Crystal; Space group; Case; Method; Remark; Result
β-Ga2O3 (C2/m) with H on 1.11% of the O sites (6.3×10²⁰ cm⁻³); -; periodic array of neutral dopants, site beside 3 Ga (1 of them tetrahedral), at the undoped r2SCAN lattice, site symmetry m, no spin-orbit coupling; r2SCAN meta-GGA; "not checked against measurements; another form is close in energy, and other methods may prefer it"; EF − E_CBM of the pure host at equal electron concentration with a homogeneous compensating background charge 0.840 eV
SiMe3(NMe2) adsorbed on dried amorphous SiO2, with strained, exposed Si and 1.4 free OH per nm²; -; associative (non-dissociative) adsorption at 0.69 nm⁻²; r²SCAN+rVV10; "one small patch, and a learned potential made the glass; the surface is metastable, as it has a lower form"; "E_def,surf 1.38 eV; E_def(adsorbate) 0.41 eV; E_int between the deformed adsorbate and surface -3.64 eV; nonlocal correlation contribution to the adsorption energy (dispersion) -0.51 eV"
hydrogenated amorphous silicon (a-Si:H) containing 10% hydrogen (H12Si108 supercell); -; reaction Si-H + H2 → Si-H + H2 of one molecule with one Si-H bond, attack on Si at one representative 1.5 Å bond, its nearest-neighbour distances being 1.50 Å to H and 2.38, 2.39 and 2.41 Å to Si, with the outgoing H attached to 1 Si; r²SCAN+rVV10; "a learned potential made the glass; some cells of the glass have a lower form"; change in zero-point energy on forming the prereaction complex from the gas-phase molecule and the empty glass 0.09 eV
3C-SiC; F-43m; vacancy–O defect pair (V_Si–O_C), 3C polytype, charge 0, spin 1, about C3v symmetry, nucleus: Si with 4 C at 1.88 to 1.89 Å, 4.65 Å from the atom with the most spin, mean of 3 alike; DD-PBE0 on HSE06 geometries; -; net unpaired spin inside the atomic Voronoi polyhedron 0.004 electrons
pristine tungsten (110) substrate; -; "C atom (in CH3; bonded to 3 H, and to 3 W of the surface) of reacted Pt(MeCp)Me3 (split into C8H13Pt (on W) and CH3 (on W)), adsorbed at a surface density of 0.88 × 10¹⁴ per cm²"; r²SCAN+rVV10; other products may be lower; "d_min(C–H) 1.11 angstrom; largest bonded C–H distance 1.13 angstrom; shortest C–W bond length to the surface 2.25 angstrom; largest C(adsorbate)–W(surface) bond distance 2.53 angstrom; height relative to the topmost heavy atom of the surface before adsorption 1.8 angstrom"
the gas-phase dissociative ionization e⁻ + Ru(CO)3(CNMe) → Ru(CO)2(CNMe) + CO⁺ + 2 e⁻; -; CNMe: methyl isocyanide; r²SCAN-D4//ωB97X-D3(BJ); not checked against measurements; thermochemical reaction threshold ΔE(0 K) 15.87 eV
bare Cu(111) as against amorphous Al2O3 with 7.2 × 10¹⁴ OH/cm²; -; initial uptake of HfI4 with no inhibitor, precursor pressure at the surface 10 Pa; transition-state theory on optB88-vdW//r²SCAN+rVV10 (no better than guessing on published processes); "r2SCAN+rVV10 missed its lab check on sticking probabilities; first steps on ideal surfaces, not a film's selectivity; one patch of a glass that a learned potential made; the slab has a lower form; this approach missed its lab check on selectivity; uptake on Al2O3 may be too high; uptake on Cu(111) may be too high"; "decadic logarithm of the uptake rate ratio r(Cu(111))/r(Al2O3) at 150 °C 0.0; decadic logarithm of the uptake rate ratio r(Cu(111))/r(Al2O3) at 250 °C 0.0; decadic logarithm of the uptake rate ratio r(Cu(111))/r(Al2O3) at 350 °C -0.8"
zinc-blende Ge0.5Si0.5; F-43m; interstitial N atom (N_i); HSE06 hybrid DFT; "a lower state may be missing; this method missed its lab check"; "highest stable charge state 1 e; lower end of the stable charge-state range -1 e"
formation of the loosely bound complex Al(NH3)⁻ and a free H atom by DEA to AlH(NH3) in the gas phase; -; -; B2GP-PLYP-D3(BJ)//ωB97X-D3(BJ); not checked against measurements; thermochemical reaction threshold ΔE(0 K) 2.97 eV
an O vacancy with added NH near the interface of amorphous HfO2 on amorphous In2O3; -; 5.4 Å into the amorphous HfO2 from interface 1; TASK; "one site in one model; shallow levels aren't counted; the passivant doesn't stay bonded at the defect; includes a wider rearrangement of the stack"; "q(EF = E_VBM), a-In2O3 4 e; stable charge q with the Fermi energy at the amorphous In2O3 conduction-band edge 0.00 e"
beta-Si3N4; -; P–C defect pair (P_Si–C_Si), ground-state configuration in each charge state; HSE06 hybrid DFT; "the supercell may bias an open shell's anisotropy; a charge isn't stable at this strain; not checked against measurements"; change in defect formation energy at +2% biaxial strain in the (001) plane for charge state 0 622 meV
Zn-O bond cleavage in Zn(OH)(H2O)2-OZn(OH)(H2O)2 (a cluster model for In, Ga, Zn or Sn oxides such as IGZO or ITO) by HF2⁻ in aqueous solution; -; 3 additional explicit waters, etchant concentration 1 mol L⁻¹, via initial coordination of the entering ligand to the metal, not the lowest route located; ωB97M-V/SMD//B3LYP-D4; "this method missed its lab check; the metal has fewer neighbors than in many solids, so may react far more easily than its film; the metal may hold too few waters; ωB97M-V's barriers on metals are below measured ones; forms with a further bridge, which can be much lower, were left out"; effective activation Gibbs energy at 25 °C (maximum rise above the lowest preceding minimum, reactants included) 52.0 kJ mol⁻¹
reaction CoCp2* → Co(cyclo[CCHCHCHCH])(Cp)* + H* on Co(0001); -; -; rev-vdW-DF2; "this method missed its lab check; it probably has a faster way to split"; "reaction barrier measured from the adsorbed reactant 0.27 eV; transition-state level on the energy profile, with the gas-phase reactant as zero -1.14 eV"
Ru; P63/mmc; P bound to a monovacancy, P coordination: 12 Ru, incl. E_f(vacancy), P source: PH3, H2 released; r²SCAN+rVV10 on rescaled r²SCAN geometries; not checked against measurements; "solution energy E_sol excluding zero-point energy 0.17 eV; solution energy with zero-point vibrational energy (ZPVE) evaluated at the r2SCAN level -0.05 eV"
gas-phase dissociative ionization e⁻ + Mo(cod)(CO) → Mo(cod)⁺ + CO + 2 e⁻; -; cod: 1,5-cyclooctadiene; PBE0-D3(BJ)//ωB97X-D3(BJ); "not checked against measurements; a ground state's spin is unsure"; thermochemical reaction threshold ΔE(0 K) 7.76 eV
Ru-for-Mo substitution in a freestanding 2H-phase MoS2 monolayer; -; -; r²SCAN+rVV10; such values missed their lab check; "acceptor ionization energy (−1/0) 1.83 eV; transition level ε(−1/0) measured down from the CBM -0.07 eV; ε(0/-1) − E_vac -4.33 eV"